First-principles data

Within r²SCAN, Si substituting for As at the Al core of a 90° Shockley partial in AlAs in F-43m, No. 216 (Burgers vector 1/6⟨112⟩, line along ⟨110⟩, glide plane (111), core structure: glide set, with the double-period reconstruction, one defect per 16.1 Å of line) (remark: not checked against measurements; includes the potential of a charged line, which depends on the cell) is found to have a charge transition level ε(+1/-1) at the dislocation core, relative to the bulk VBM of 1.20 eV.
Within r²SCAN, Mg_Si at a 60-degree perfect dislocation in Si in Fd-3m, No. 227 (Burgers vector 1/2⟨110⟩, line along ⟨110⟩, glide plane (111), core structure: glide set, with a 5/7 ring and its core atoms paired along the line, one defect per 15.4 Å of line) (remark: not checked against measurements) is found to have a Fermi level above the bulk VBM at which the defect in the bulk changes between charge states +1 and 0 of 0.08 eV, a Fermi level above the bulk VBM at which the defect in the bulk changes between charge states 0 and -1 of 0.28 eV and a Fermi level above the bulk VBM at which the defect in the bulk changes between charge states -1 and -2 of 0.60 eV.
Within r²SCAN, Ta on Si's site at the C core of the 30° Shockley partial in SiC in F-43m (Burgers vector 1/6⟨112⟩, line along ⟨110⟩, glide plane (111), core structure: glide set, with its core atoms paired along the line, one defect per 12.3 Å of line) (remark: not checked against measurements) is found to have a charge transition level ε(+1/0) at the dislocation core, relative to the bulk VBM of 1.10 eV and a charge transition level ε(0/-1) at the dislocation core, relative to the bulk VBM of 1.44 eV.
Within r²SCAN, V substituting for Al at a c-type threading screw dislocation (TSD) in AlN in P6_3mc, No. 186 (pure screw, b = [0001] along its own line, minimum-energy core found, single defect in a cell 10.0 Å long along the line) (remark: not checked against measurements) is found to have a Fermi level above the bulk VBM at which the defect in the bulk changes between charge states 0 and -1 of 4.18 eV.
Ge_Al at the Al core of the 30° Shockley partial dislocation in AlSb in F-43m, No. 216 (Burgers vector 1/6⟨112⟩, line along ⟨110⟩, glide plane (111), core structure: glide set, with its core atoms paired along the line, one defect per 17.5 Å of line) was studied in r²SCAN (remark: not checked against measurements), where its Fermi level above the bulk VBM at which the defect in the bulk changes between charge states +1 and 0 equals 0.94 eV and its Fermi level above the bulk VBM at which the defect in the bulk changes between charge states 0 and -1 equals 1.29 eV.
Cu_Ga at the P-core Lomer edge dislocation in GaP in F-43m, No. 216 (Burgers vector 1/2⟨110⟩, line along ⟨110⟩, glide plane (001), core structure: 5/7 ring, one defect per 15.4 Å of line) was studied in r²SCAN (remark: not checked against measurements; the crystal between the cell's cores is strongly sheared), where its Fermi level above the bulk VBM at which the defect in the bulk changes between charge states +1 and 0 equals 0.02 eV, its Fermi level above the bulk VBM at which the defect in the bulk changes between charge states 0 and -1 equals 0.19 eV and its Fermi level above the bulk VBM at which the defect in the bulk changes between charge states -1 and -2 equals 0.63 eV.
Within HSE06 on r2SCAN geometries, Be substituting for Ga at the Ga core of an intrinsic (vacancy-type) Frank partial in GaAs in F-43m, No. 216 (partial with b = 1/3⟨111⟩ bounding a (111) stacking fault, ξ ∥ ⟨110⟩, lowest-energy core of those found, 1 defect per 16.0 Å of line length) (remark: not checked against measurements; includes the potential of a charged line, which depends on the cell) is found to have a charge transition level ε(+1/-1) at the dislocation core, relative to the bulk VBM of 0.44 eV.
The Zn vacancy at the perfect basal screw dislocation in ZnO in P63mc (Burgers vector 1/3⟨11-20⟩, line along ⟨11-20⟩, core structure: shuffle set, in the middle of a six-membered ring, one defect per 12.9 Å of line) was studied in r²SCAN (remark: not checked against measurements), where its charge transition level ε(0/-1) at the dislocation core, relative to the bulk VBM equals 0.18 eV, its charge transition level ε(-1/-2) at the dislocation core, relative to the bulk VBM equals 0.53 eV, its Fermi level above the bulk VBM at which the defect in the bulk changes between charge states 0 and -1 equals 0.17 eV and its Fermi level above the bulk VBM at which the defect in the bulk changes between charge states -1 and -2 equals 0.57 eV.